First-principles data

At the PBEsol level, C2 Si1 W1 (P3m1) ((0001) in-plane biaxial strain of -3.6%) shows a volume per atom of 10.9 Å^3/atom.